| compound | symmetry | case | method | remark | CBM depth below vacuum [eV] | experimental value |
|---|---|---|---|---|---|---|
| wurtzite CdSe | P6_3mc | (10-10)-oriented surface, 7.5 Å thick | HSE06@PBE | - | 4.16 | CdSe (hexagonal, P63mc): electron affinity 4.95 eV |
| trigonal K2SiH6 | P-3m1 | (11-20)-oriented surface, 5.3 Å thick | DFT (LDA) | - | 2.04 | - |
| wolframite-type MgMoO4 | - | (001)-oriented surface, 4.9 Å thick | DFT (LDA) | - | 4.41 | - |
| trigonal Zn3S2Te | P3m1 | (11-20)-oriented surface, 7.9 Å thick | DFT-PBEsol | - | 3.60 | - |
| MgTe | Pmmn | (010) surface, 14.0 Å film | DFT-HSE06 | - | 3.05 | - |
| KLiZnTe2 | C2/m | (100) surface, 18.0 Å film | HSE12 | - | 2.13 | - |
| trigonal MgZn3S3Se | P3m1 | (11-20)-oriented surface, 9.7 Å thick | DFT-HSE06 | - | 3.13 | - |
| Pb2CdSnSe4 | R3m | (11-20) surface, 8.4 Å film | DFT (LDA) | - | 4.02 | - |
| orthorhombic Ca2CdAsBi | Cmc2_1 | (100)-oriented surface, 4.5 Å thick | HISS+SOC | - | 3.33 | - |
| CaCl2 | P42/mnm | (101) surface, 10.4 Å film | r2SCAN+D3(BJ) | - | 1.68 | - |
| tetragonal MgSO4 | I-4 | (100)-oriented surface, 13.1 Å thick | DFT-PBEsol | - | 3.29 | - |
| scheelite-type CaMoO4 | - | (001)-oriented surface, 11.3 Å thick | LAK | - | 3.95 | - |
| Hf2Pt2S3Se5 | - | neutral Se-site vacancy (site 2 of 3) in a sheet, 36-atom supercell | HISS | doubtful | 4.68 | - |
| YHSe2 | - | sheet | DFT-r2SCAN | - | 4.06 | - |
| rhombohedral ordered AlP0.4Sb0.6 | R3m | (11-20)-oriented surface, 4.2 Å thick | DFT-HSE06 | - | 3.51 | - |
| monoclinic Sn3GeS4Se4 | Pm | isolated sheet, number of layers: 2 | optB88-vdW | - | 5.70 | - |